First-principles data

1. slab of Si0.5Ge0.5(100)-(2×1) with each dimer atom's dangling bond saturated by one H and a further 0.8 O atoms adsorbed per nm², reaction 1/2 O2(g) → O(surface), cell area 1.23 nm²: r2SCAN+rVV10 (remark: this method missed its lab check on metals; a rebuilt layer, which a real surface needn't reach; one random arrangement of the alloy) average ΔE of reaction over the coverage range from zero to the present coverage -3.62 eV
2. polar orthorhombic (Pca21) ZrO2 with Dy on 12.5% of the cation sites and compensating vacancies on 3.12% of the O sites, σ = 0, single SQS configuration, Zr28Dy4O62: DFT (PBEsol) (remark: a more distorted form of the stress-free polar phase is lower) average clamped static dielectric constant 26.9, ε_a at fixed strain (static, long axis) 21.8, static dielectric constant along b at fixed strain 27.2, κ along the polar axis c (static, fixed strain) 31.7
3. beta-Ga2O3 in C2/m, C on O's site next to interstitial H, charge -1, at a 3-fold site of O, Cs symmetry, local vibrational mode: the 2nd highest of 4, a bend or wag of H across its bond to C: PBEsol at r2SCAN's lattice harmonic vibrational frequency 898 cm^-1
4. CH3C* on Ir(211), A = 1.09 nm²: r2SCAN+rVV10//rev-vdW-DF2 average formation energy per adsorbed species at 8.2 per square nanometre, relative to CH4 and H2 in the gas phase 1.12 eV, average formation energy per adsorbed species at 9.1 per square nanometre, relative to CH4 and H2 in the gas phase 1.27 eV, average formation energy per adsorbed species at 11.0 per square nanometre, relative to CH4 and H2 in the gas phase 1.59 eV
5. V_N near the Si3N4/GaN interface on the polar faces of GaN, 3.3 Å deep in GaN from interface 2, the N-polar (000-1) face of GaN in contact with Si3N4, 4-fold Ga coordinated: HSE06 hybrid DFT (remark: one site in one model; a metastable level; this method missed its lab check) E_T,vert(+2→+1) − E_V(GaN) 1.58 eV, reorganisation energy released in charge state +1 after vertical charge transition from +2 0.95 eV, mass-weighted structural difference between the equilibrium geometries in charge states +2 and +1 3.5 amu^½ Å
6. bare Al(111), Cl atom (bonded to Al of the surface) of the adsorbed product of the step MoCl4* → MoCl3* + Cl* (earlier: MoCl5 dissociates at its bond to Cl), coverage 0.91 per nm²: RPBE ΔSCF on r2SCAN+rVV10 geometries (remark: its lab check passed, but had no case like this; the product may have lower forms) Cl 2p3/2 binding energy (referenced to the Fermi level, calibrated to one measured line) 198.52 eV
7. amorphous Al2SiO5, reaction Si-O + NH3 → Si-NH2 + H-O of one molecule with one Si-O bond, at one 1.61 Å bond picked for a low transition state, with the attacked Si bonded to 4 O, and the leaving O to 1 Si and 1 Al at an angle of 122° to the bond: r2SCAN+rVV10 (remark: this method missed its lab check on reaction energies; a learned potential made the glass; other bonds change too; the search is unsure in glasses with a metal; the attacked bond doesn't fully break) ΔE_rxn (vs. free molecule + empty glass, negative = favourable) 0.31 eV
8. RhF on Rh(111) with 6.0 preadsorbed N atoms per nm², A = 1.01 nm²: optB88-vdW//rev-vdW-DF2 (remark: the same calculation in rev-vdW-DF2 missed its lab check on clean surfaces; the layer has a lower arrangement that the search missed) formation energy relative to Rh(s), HF(g) and H2(g) 0.93 eV, ΔE_ads relative to the clean surface (positive = weaker adsorption) 0.01 eV
9. Cl adsorbed on clean Ag(111), coverage 3.5 nm⁻², cell area 0.86 nm²: r2SCAN+rVV10 mean Bader charge before modification of surface Ag bonded to 1 Cl of the added atoms -0.02 e, mean net atomic charge (Bader) after modification, surface Ag with 1 added Cl neighbors 0.14 e, avg. Ag-Ag back bond length, surface before modification, intact bonds, surface Ag with 1 added Cl 2.881 angstrom, ⟨d(Ag–Ag)⟩ of the intact back bonds after modification for surface Ag bonded to 1 of the added Cl atoms 2.885 angstrom
10. surface reaction Ti(NH3)Br2_ads → TiBr2_ads + NH3_ads at the N/Ti-terminated (100) surface of TiN: r2SCAN+rVV10//rev-vdW-DF2 (remark: this method puts whole depositions too far uphill) Δ_rE for separately adsorbed species 0.03 eV
11. the gas-phase ion-pair formation e⁻ + AlFCl → AlF⁺ + Cl⁻ + e⁻: r2SCAN-D4//ωB97X-D3(BJ) (remark: not checked against measurements) E_th (thermochemical, 0 K) 9.06 eV
12. exit-channel complex of the gas-phase Hf(CH3CH2NCH3)4 + SiH3OH → Hf(CH3CH2NCH3)3(OSiH3) + CH3CH2NHCH3 reaction, singlet; second reactant: a molecular model of a lone silanol, in its smallest model; surface modeled: silica: ωB97X-D3(BJ) entropy relative to the separated reactants at 298 K and 1 bar -185.7 J/(mol K), net charge of the first reactant fragment from Hirshfeld population analysis 0.22 e
13. polar orthorhombic (Pca21) HfO2 with Te on 12.5% of the cation sites, σ = 0, single SQS configuration, Hf28Te4O64: r2SCAN+rVV10 (remark: not checked against measurements) VRH bulk modulus 211 GPa, shear modulus (Voigt–Reuss–Hill average) 109 GPa
14. Mn-for-Ru substitution at the CSL interface of RuAl(110) and TiN(111) (Ti-terminated), A = 1.64 nm² per solute, coincidence lattice of 13:21 surface meshes, azimuthal rotation 11.3°, TiN strained by 1.7% and -1.2%: RPBE (remark: the same calculation in r2SCAN missed its lab check; an idealized interface, with no sites tried inside the TiN; the conductor would break within itself first) effect of solute on work of separation, per solute atom, Rice-Wang (positive = cohesion-enhancing, negative = embrittling), RuAl-side fracture surface carrying the solute -0.46 eV
15. reaction Al(CH3CH(CH2)CH3)3Cl* + Cu* → Al(CH3CH(CH2)CH3)2Cl* + Cu(CH3CH(CH2)CH3)* on Al-terminated θ-CuAl2(001): harmonic transition-state theory on optB88-vdW//rev-vdW-DF2 (remark: the same calculation in rev-vdW-DF2 missed its lab check on barriers; the saddle is only one stage's, and another may be higher; DFT didn't follow the whole path; the saddle is mainly another motion than the bond's breaking) base-10 logarithm of the per-site reverse rate constant in s⁻¹ at 300 °C and unit coverages 5.6
16. Si solutes at the symmetric Σ3 (111)[1-10] tilt boundary in bcc Mo, substituted for Mo, areal solute concentration 1.45 atoms/nm²: r2SCAN + Landauer transport (remark: this method missed its lab check on pure metals' clean boundaries) change in specific resistance relative to the clean grain boundary 0.111 fΩ m², areal resistance 0.896 fΩ m², mean reflection coefficient for electrons 52.1 %, Landauer–Büttiker conductance per unit area 0.5810 ×10¹⁵ S/m²
17. ordered In0.125Al0.875N in Cm, O atom occupying a N lattice site, ordered alloy, 4b site with 3 Al and 1 In nearest neighbors at an average distance of 1.92 Å: HSE06 hybrid DFT (remark: a lower state may be missing; a further charge may be stable; this method missed its lab check) highest stable defect charge state 1 e, lowest stable charge state -1 e
18. freestanding (101)-oriented tetragonal HfO2 (P42/nmc) thin film with a thickness of 5 cation layers, planes indexed using lattice constants 3.6, 3.6, 5.2 Å, after adsorption of 2 H2O on each face of the 45 Å² cell: r2SCAN+rVV10 (remark: not checked against measurements; it may have no barrier to the lower form; only metastable) effective CN in cation plane 1, numbered from the surface inward and averaged over both faces 6.3, effective CN in cation plane 2, numbered from the surface inward and averaged over both faces 6.5, effective CN in cation plane 3, numbered from the surface inward and averaged over both faces 6.7
19. dissociative electron capture by gaseous HNO to give NH⁻ and atomic oxygen: ωB97M-V//ωB97X-D3(BJ) (remark: not checked against measurements) E_th (thermochemical, 0 K) 4.78 eV
20. polar orthorhombic (Pca21) Hf0.5Zr0.5O2 with Al on 6.25% of the cation sites and compensating vacancies on 1.56% of the O sites, (001) thin film, -2% epitaxial strain, one Hf15Zr15Al2O63 SQS supercell, lowest unconstrained path found for ferroelectric switching of 32 f.u.: r2SCAN meta-GGA (remark: not checked against measurements) activation barrier for ferroelectric switching 31.4 meV per formula unit
21. an isolated pair of neutral Rb and Sr atoms, lowest electronic state found, classical scattering by the repulsive part of the potential, Sr striking Rb at rest, by laboratory energy: scalar-relativistic r2SCAN (remark: not checked against measurements) nuclear stopping cross-section ε_n at an incident energy of 203 eV 539 eV Å², nuclear stopping cross-section ε_n at an incident energy of 608 eV 944 eV Å², nuclear stopping cross-section ε_n at an incident energy of 2025 eV 1590 eV Å², nuclear stopping cross-section ε_n at an incident energy of 6076 eV 2500 eV Å²
22. low-density non-crystalline InGaZnO4 (mass density 5.53 g/cm³), In atom (bonded to 6 O; 3.55 Å from the defect) at interstitial H (charge +1; as a hydroxyl; nearest metals Zn at 2.3 Å, Zn at 2.4 Å, In at 2.5 Å, Ga at 2.7 Å and Ga at 3.4 Å): r2SCAN meta-GGA (remark: not checked against measurements; a learned potential made the glass; without the cell's charged background, about 0.2 eV higher per unit of positive charge; with the core hole its sign may differ) initial-state ΔBE(In 1s) vs. the In mean in the defect-free film -0.37 eV, initial-state chemical shift of the In 1s XPS binding energy from the same atom's defect-free value -0.06 eV
23. gas-phase ion-pair formation e⁻ + Ru(EtCp)Et(CO)2 → Ru(EtCp)Et(CO)⁻ (rearranged) + CO⁺ + e⁻: ωB97M-V//ωB97X-D3(BJ) (remark: not checked against measurements) E_th (thermochemical, 0 K) 14.91 eV
24. W in Im-3m, Nb on W's site at the coherent twin boundary on (112): r2SCAN meta-GGA Bader charge on Nb at the site closest to the fault plane 0.87 e, nearest-neighbour distance of Nb at the site closest to the fault plane 2.764 angstrom, net atomic charge of Nb from Bader analysis, far from the fault 0.85 e, nearest-neighbor distance of Nb far from the fault 2.76 angstrom, relaxation volume at a bulk-like site far from the fault plane 1.7 Å^3
25. methylated a-SiO2 (SiOCH model) with 2.8 Si-CH3 and 1.4 OH per nm², reaction OH* + ethanedithiol → C2H5S2* + H2O (ethanedithiol = 1,2-ethanedithiol), supercell area of 1.45 nm²: ωB97M-V//r2SCAN+rVV10 with a CCSD(T) cluster correction (remark: not checked against measurements; one patch of a glass that a learned potential made; the slab may have a lower form) ΔE_rxn (separated reactants → adsorbed products) 0.02 eV, overall reaction energy, separated reactants to separated products 0.25 eV, energy cost of desorbing the volatile by-product 0.23 eV
26. SiO2 on InGaZnO4 (both amorphous), model's 2 O atoms bonded to three Zn and one Ga in the amorphous InGaZnO4 in a stack: PBEsol on HSE06 geometries (remark: atoms' shifts narrowly missed their lab check; one small model of the interface) average initial-state binding-energy shift ΔE_B of the O 1s level from its mean in the interior of the amorphous InGaZnO4 0.28 eV, min ΔE_B(O 1s, initial state) relative to the amorphous InGaZnO4 interior mean 0.15 eV, maximum initial-state O 1s core-level shift relative to the mean line inside the amorphous InGaZnO4 0.42 eV
27. corundum (Al2O3), Ta interstitial defect: HSE06 hybrid DFT (remark: a lower state may be missing; a further charge may be stable; this method missed its lab check) lowest stable charge state -3 e
28. amorphous Hf0.5Zr0.5O2 on amorphous SiO2, Hf atom (bonded to 7 O at 2.03 to 2.22 Å; 6.1 Å into the amorphous Hf0.5Zr0.5O2 from the interface) in a stack: HSE06 ΔSCF (remark: atoms' shifts narrowly missed their lab check; one small model of the interface; the frozen core made Hf's shifts 21% too large in test molecules) Hf 4f core-level shift with respect to the mean binding energy in the a-Hf0.5Zr0.5O2 interior -0.14 eV
29. clean Si(001) 2×1, reaction Si3H8(g) → Si3H7* + H* (dissociative adsorption) at the two atoms of one dimer (bare Si and bare Si), surface supercell of 2.36 nm²: transition-state theory on HSE06-D3(BJ)//r2SCAN+rVV10 (remark: r2SCAN+rVV10 missed its lab check on barriers; a lower path may exist) log₁₀ of the rate of crossing the barrier from the gas, per free site, in s⁻¹, at p = 1 Torr and T = 600 °C 4.3, log₁₀ of the rate of crossing the barrier from the gas, per free site, in s⁻¹, at p = 1 Torr and T = 800 °C 3.5, log₁₀ of the rate of crossing the barrier from the gas, per free site, in s⁻¹, at p = 1 Torr and T = 1000 °C 3.0, log k (base 10, s⁻¹) referenced to the adsorbed state, T = 400 °C 10.1, log k (base 10, s⁻¹) referenced to the adsorbed state, T = 600 °C 10.4, log k (base 10, s⁻¹) referenced to the adsorbed state, T = 800 °C 10.6
30. (La, Cl)-codoped TiO2 in the α-PbO2 structure (1 La_Ti + 1 Cl_O in 8 f.u.), lowest-energy config. found, stress σ = 0, s.g. P1: r2SCAN+rVV10 (remark: not checked against measurements; the α-PbO2-type cell is partly reconstructed; the α-PbO2-type cell's phonons weren't tested) mean distance between lanthanum and its coordinating neighbours 2.435 angstrom, La-site ECoN 6.4, mean distance between titanium and its coordinating neighbours 1.918 angstrom, Ti-site ECoN 4.9
31. oxygen vacancy (V_O) close to the interface between amorphous HfO2 and amorphous InGaZnO4, 1.5 Å into the amorphous HfO2 from interface 2, total charge 0, reaction: the O vacancy + H2 → 2 H on its cations: r2SCAN + transition-state theory with a kT/h prefactor (remark: one path at one site in one model; not checked against measurements) zero-point-corrected log10 of the reverse reaction rate in s⁻¹ at 125 °C 0.4, zero-point-corrected log10 of the reverse reaction rate in s⁻¹ at 400 °C 5.7
32. pair of neutral Na and Xe atoms in vacuum, lowest-energy state found, with respect to the isolated atoms: scalar-relativistic ωB97M-V (remark: not checked against measurements) two-body interaction energy at 1.2 Å separation 51.29 eV, two-body interaction energy at 1.3 Å separation 37.06 eV, two-body interaction energy at 1.4 Å separation 27.24 eV, two-body interaction energy at 1.5 Å separation 20.12 eV, two-body interaction energy at 1.6 Å separation 14.83 eV, two-body interaction energy at 1.8 Å separation 7.943 eV